Calculated properties

reaction Ru(tmm)(CO)3* → Ru(CH2C(CH)CH2)(CO)3* + H* on Ru(0001) precovered with 3.8 NH per nm², 1.59 nm² cell, tmm: trimethylenemethane by harmonic transition-state theory on rev-vdW-DF2 (remark: this method missed its lab check on clean surfaces' barriers; an adsorbed state may be short-lived; may be too fast, as any rise to the separated fragments isn't counted) → log10 of the rate constant of the forward reaction in s⁻¹ at 200 °C 10.1, log10 of the rate constant of the forward reaction in s⁻¹ at 300 °C 10.5, log10 of the rate constant of the forward reaction in s⁻¹ at 400 °C 10.9
reaction RuO₃(OH)* → RuO₄* + H* on Ru/Si-terminated CsCl-type RuSi(110) by rev-vdW-DF2 (remark: this method puts whole depositions too far uphill) → energy change of the surface reaction, each species adsorbed on its own 0.45 eV
gas-phase reaction VFCl3 → VCl3 + F by a collision-limit estimate on CCSD(T)//PBE0-D3(BJ) (remark: not checked against measurements; the program warned about an electronic state) → upper limit of log10 k∞ (k∞ in s⁻¹) at 200 °C -33.3, upper limit of log10 k∞ (k∞ in s⁻¹) at 300 °C -24.6, upper limit of log10 k∞ (k∞ in s⁻¹) at 400 °C -18.4
vacuum-separated ZrO₂ (110) slab containing 8 cation planes and constructed from the non-centrosymmetric orthorhombic structure (space group Pca2_1), polar axis [001], H₂O-covered surfaces (3 H₂O/37 Å² each) by r²SCAN+rVV10 (remark: not checked against measurements) → mean surface M–(μ_3-O) bond distance 2.10 Å, mean Bader charge q_B of μ_3-O at the surface -1.32 e, mean OH–cation bond distance for surface OH with 1 cation neighbour 2.11 Å, average Bader charge on surface OH species coordinated to 1 metal atom -0.69 e, mean d(M–OH) for surface OH bonded to 2 cations 2.18 Å, average Bader charge on surface OH groups coordinated to 2 metal atoms -0.70 e
SiF3N(CH3)2 adsorbed on Si-terminated IrSi(011) (axes b < a < c) by detailed balance with unit sticking on r²SCAN+rVV10//rev-vdW-DF2 (remark: the same calculation in rev-vdW-DF2 missed its lab check on binding energies) → lg(k_des/s⁻¹) at T = 200 °C 5.6, lg(k_des/s⁻¹) at T = 300 °C 7.7, lg(k_des/s⁻¹) at T = 400 °C 9.2
amorphous InGaZnO4, O atom (neighbours Zn at 1.87 Å (which has 4 O), In at 2.08 Å (5 O), In at 2.16 Å (6 O), Zn at 2.32 Å (4 O); 2.36 Å from the defect) at an O vacancy holding two H (charge +1; as two H on metals; the missing O was bonded to 2 In, 1 Ga and 1 Zn; nearest metals Ga at 2.1 Å, In at 2.2 Å, Zn at 2.3 Å, In at 2.5 Å and Zn at 3.2 Å) by r²SCAN (remark: a learned potential made the glass; the structure isn't a minimum in HSE06; this form is never the stable one in HSE06) → site-projected s spin magnetisation (PAW sphere) 0.006 electrons, p-electron spin moment of the atom within its PAW sphere 0.159 electrons
the gas-phase dissociative ionization e⁻ + Ir(Me-amd) → Ir + Me-amd⁺ (rearranged) + 2 e⁻, Me-amd: N,N'-dimethylacetamidinato by B2GP-PLYP-D3(BJ)//ωB97X-D3(BJ) (remark: not checked against measurements; includes a large, rough spin-orbit shift) → thermochemical threshold E_th(0 K) 11.38 eV
HF-mediated Si–O bond cleavage of Si(OH)₃-OH in water, associative pathway, 3 additional explicit waters, etchant concentration 1 mol/L by r²SCAN-D4/SMD//B3LYP-D4 (remark: this method missed its lab check; in ωB97M-V/SMD it lies below a neighboring minimum, so is no barrier from that side) → ΔG of TS2 vs. separated reactants (H transfer, 25 °C) 20.2 kJ mol⁻¹
the gas-phase dissociation S2F2 → SSF + F, parent molecule: disulfur difluoride by r²SCAN-D4//ωB97X-D3(BJ) (remark: not checked against measurements) → bond strength (BDE, 0 K) 3.15 eV
alpha-cristobalite SiO₂ (101) surface carrying 4.9 × 10¹⁴ single silanols/cm², band of the O-H stretch of OH bonded to Hf and Si (one mode per cell) at the reacting site before the step Hf-O-H* + SiCl4 → Hf-O-SiCl3* + HCl (earlier: HfCl4 binds at O-H and loses Cl as HCl, then H2O replaces the grafted group's Cl with OH, releasing HCl (three times)), slab model with a cell area of 1.6 nm² by rev-vdW-DF2 → average length of the bonds undergoing the stretching vibration 0.979 Å
monoclinic HfO₂, phosphorus incorporated on the hafnium sublattice, charge 0, spin 1/2, about C1 symmetry, nucleus: O with 1 P at 1.57 Å and 2 Hf at 2.21 to 2.29 Å, 1.57 Å from the atom with the most spin by HSE (remark: this charge is never the stable one) → smallest-magnitude principal value of the ¹⁷O hyperfine tensor -30.9 MHz, principal component of A(¹⁷O) with the second-largest magnitude -32.4 MHz, largest-magnitude principal value of the ¹⁷O hyperfine tensor -77.0 MHz, core-polarization contribution to the ¹⁷O isotropic hyperfine coupling constant 11.0 MHz
Si(100)-(2×1), with one Br on each dimer atom, one impact of a neutral 25 eV Ar atom, incident along the normal, on a line that passes 0.53 Å from Si 2.5 Å below the top and 1.39 Å from Si 3.8 Å below the top, slab at 0 K, depths below the host's highest atom, negative above it by r²SCAN molecular dynamics (remark: one trajectory, not a mean) → projectile depth in the 37.9 fs snapshot -1.29 Å, projectile depth in the 44.1 fs snapshot -0.65 Å, projectile depth in the 64.2 fs snapshot 1.08 Å, projectile depth in the 86.2 fs snapshot 1.55 Å, projectile depth in the 239.2 fs snapshot 0.74 Å, projectile depth in the 356.8 fs snapshot -1.32 Å
SiOH adsorbed on Mo(321) by RPBE//rev-vdW-DF2 (remark: the same calculation in rev-vdW-DF2 missed its lab check) → formation energy relative to H₂O(g), SiH₄(g) and H₂(g) -1.97 eV
tetragonal (P42/nmc) HfO2 with Y on 12.5% of the cation sites, Ce on 6.25% of the cation sites and compensating vacancies on 3.12% of the O sites, stress-free, one quasi-random Hf26Y4Ce2O62 cell by r²SCAN+rVV10 (remark: not checked against measurements; the tetragonal cell is distorted, and is tetragonal only on average) → theoretical band gap (counting any defect levels) 2.14 eV
gaseous Ti(SiCl3)Cl3, name: trichloro(trichlorosilyl)titanium by ωB97M-V//ωB97X-D3(BJ) → root-mean-square radius of the orbital emptied on vertical ionisation 2.0 Å
gaseous SbOF3⁻, doublet, anion of: trifluorooxoantimony by ωB97X-D3(BJ) → vibrational zero-point energy 0.199 eV, min. harmonic vib. freq. 68 cm⁻¹, highest harmonic vibrational frequency 773 cm⁻¹
gas-phase DEA reaction AlOF₂ + e⁻ → AlF₂ + O⁻ by CCSD(T)//ωB97X-D3(BJ) (remark: not checked against measurements) → thermochemical threshold E_th(0 K) 3.16 eV
non-crystalline In-Zn oxide of metal composition In:Zn = 1:5, Zn atom (bonded to 4 O; 3.66 Å from the defect) at an O vacancy holding one H (charge +1; as H on metal; the missing O was bonded to 4 Zn; nearest metals Zn at 2.0 Å, Zn at 2.1 Å, Zn at 2.2 Å, Zn at 2.6 Å and Zn at 3.6 Å) by r²SCAN (remark: not checked against measurements; a learned potential made the glass; includes a lasting rearrangement of the glass; without the cell's charged background, about 0.2 eV higher per unit of positive charge; with the core hole its sign may differ) → Zn 1s binding energy shift without final-state effects, relative to the Zn average in the defect-free film 0.00 eV, initial-state contribution to the Zn 1s binding energy shift, referenced to the same atom with no defect present 0.12 eV
isolated F⁰–Cd⁰ atom pair, lowest-lying state found, taken as positive with the positive pole at Cd by scalar-relativistic r²SCAN → electric dipole moment μ(r = 1.1 Å) -3.84 D, electric dipole moment μ(r = 1.2 Å) -2.20 D, electric dipole moment μ(r = 1.3 Å) -1.04 D, electric dipole moment μ(r = 1.4 Å) -0.14 D, electric dipole moment μ(r = 1.5 Å) 0.60 D, electric dipole moment μ(r = 1.6 Å) 1.26 D
exchange reaction SiH(CH₃)₃(g) + Al(CH₃)₃(g) → Si(CH₃)₄(g) + AlH(CH₃)₂(g) by CCSD(T)//ωB97X-D3(BJ) (remark: not checked against measurements) → ΔH‡ (298 K, singlet path, vs. separated reactants) 93.2 kJ mol⁻¹
the gas-phase dissociative ionization e⁻ + ZnMe(OiPr) → Zn(OiPr) + CH3⁺ + 2 e⁻ by r²SCAN-D4//ωB97X-D3(BJ) (remark: not checked against measurements) → thermochemical threshold E_th(0 K) 13.14 eV
gas-phase electron-impact dissociative ionization TeO₂Cl₂ + e⁻ → Cl⁺ + TeO₂Cl + 2e⁻ by PBE0-D3(BJ)//ωB97X-D3(BJ) (remark: not checked against measurements) → thermochemical threshold E_th(0 K) 15.18 eV
Ti(OMe)4 adsorbed on bare Rh(111), associative (non-dissociative) adsorption at 1.01 nm⁻² by rev-vdW-DF2 → shortest Ti(adsorbate)-Rh(surface) bond length 2.40 Å
the Σ25 (710)[001] symmetric tilt grain boundary in bcc Fe by r²SCAN (remark: r2SCAN probably overstates its magnetism) → smallest Fe-Fe interatomic spacing 2.35 Å
interfacial O at coincident Cu(111)/w-AlN(000-1) (N-terminated), solute on an Cu site 1.8 Å from the interface, one per 0.72 nm², 13:9 cell match, 13.9° rotation, AlN strain -2.2% and -2.2% by r²SCAN (remark: not checked against measurements; an idealized interface, with no sites tried inside the AlN; a lower, rearranged form isn't counted) → solute trapping energy relative to an interstitial site in bulk Cu, negative if trapped -0.73 eV
Cu (space group Fm-3m), Mn on Cu's site at the 1/2⟨110⟩ 60° dislocation, Burgers vector 1/2⟨110⟩, line along ⟨110⟩, glide plane (111), one defect per 7.6 Å of line by r²SCAN on PBEsol geometries (remark: this method missed its lab check) → E_b to the dislocation, positive if attractive 0.18 eV
gas-phase reaction HfCl3(OtBu) → HfCl3(OH) + Me2C=CH2 by transition-state theory on PBE0-D3(BJ) (remark: not checked against measurements) → log10 of the high-pressure-limit rate constant in s⁻¹ at 200 °C -8.7, log10 of the high-pressure-limit rate constant in s⁻¹ at 300 °C -4.7, log10 of the high-pressure-limit rate constant in s⁻¹ at 400 °C -1.9
Cl-for-Al substitution at the metastable Σ5 (310)[001] STGB of θ-CuAl₂, on the most open Al site of the GB, 1 solute/0.91 nm² by r²SCAN (remark: not checked against measurements; a lower structure may exist; the solute relaxes over 1 Å off that site) → segregation energy from substitutional solution in the CuAl₂ bulk (negative when the solute is bound) -0.88 eV
adsorbed CCCHCO on Si-terminated CoSi₂(111) by rev-vdW-DF2 (remark: this method missed its lab check) → formation energy relative to CH₄(g), H₂O(g) and H₂(g) 6.56 eV
fluorinated β-Ga2O3(010), with 2.9 terminal F and 8.7 bridging F per nm², etch step *GaF3 + HCl(g) → *GaF3-Cl + H (on 1 O) (HCl splitting its H-Cl bond), lateral cell size: 1.37 nm² by HSE06-D3(BJ)//r²SCAN+rVV10 (remark: not checked against measurements; the surface is metastable, as it has a lower form) → adsorption energy ΔE_ads of the unreacted species (more negative = more strongly bound) -0.62 eV, energy of the same dissociation (from the separated reactants to its lowest product found, which may be bonded otherwise than in the equation) -1.03 eV
gaseous SnH3(NHtBu), name: (tert-butylamido)trihydridotin by ωB97M-V//ωB97X-D3(BJ) (remark: not checked against measurements) → vertical IP 8.39 eV, AIE 7.76 eV
gaseous W(CF3)Cl5, name: pentachloro(trifluoromethyl)tungsten by B2GP-PLYP-D3(BJ)//ωB97X-D3(BJ) (remark: not checked against measurements) → vertical IP 10.48 eV, AIE 9.20 eV, electron affinity at the fixed neutral geometry 3.58 eV, adiabatic electron affinity 4.09 eV, vertical detachment energy of the anion 4.25 eV